Simulation summary

Dy-Cd compound DyCd$_3$ (Cmcm) by r2SCAN meta-GGA => incompressibility 64 GPa
barium copper aluminum fluoride Ba$_2$Cu$_2$AlF$_{12}$ (P$\bar{1}$) by r2SCAN meta-GGA => incompressibility 66 GPa
Sc-Ag-Al compound Sc$_3$Ag$_4$Al$_4$ (Immm) by r2SCAN meta-GGA => incompressibility 93 GPa
Sc-Ni-Zn compound Sc$_4$Ni$_2$Zn (R$\bar{3}$m) by r2SCAN meta-GGA => incompressibility 86 GPa
zinc molybdenum oxide ZnMo$_2$O$_4$ (P1) by r²SCAN+U => incompressibility 159 GPa
Se$_3$TeTi$_2$ (C2/m) by r²SCAN+rVV10 => incompressibility 33 GPa
Zr-W-Mn compound ZrWMn (Imma) by r2SCAN meta-GGA => incompressibility 170 GPa
Y2IrAuGa4 (Amm2) by r2SCAN meta-GGA => incompressibility 111 GPa
AsIn$_2$Se (P4/mmm) by r2SCAN meta-GGA => incompressibility 67 GPa
C10H8MnN14 (P-1) by r²SCAN+rVV10 => incompressibility 15 GPa
Cd$_4$SeTe$_3$ (R3m) by r²SCAN+rVV10 => incompressibility 45 GPa
manganese chromium fluoride MnCrF$_4$ (P2$_1$/c) by r²SCAN+U => incompressibility 83 GPa
samarium(III) iodate (P2$_1$/c) by r2SCAN meta-GGA => incompressibility 33 GPa
Ba2AlH7 (C2/c) by r2SCAN meta-GGA => incompressibility 34 GPa
Li2NbO3 (C2/m) by r2SCAN meta-GGA => incompressibility 116 GPa
TaNb3V8 (P3m1) by r2SCAN meta-GGA => incompressibility 200 GPa